Calculated properties

In-Ga-Zn oxide (amorphous, 5:1:6 metal atomic ratio), Zn atom (bonded to 4 O; 3.15 Å from the defect) at an O vacancy holding one H (charge -1; as H on metal; the missing O was bonded to 1 In, 1 Ga and 1 Zn; nearest metals In at 1.7 Å, In at 2.0 Å, In at 2.3 Å, Zn at 2.3 Å and Zn at 3.7 Å)
functional: LAK on r2SCAN geometries
remark: such values missed their lab check; a learned potential made the glass; the structure isn't a minimum in HSE06; metals trap two of the electrons, and in HSE06 such forms are almost never as stable as charge +1
C_Q(⁶⁷Zn): 42.6 MHz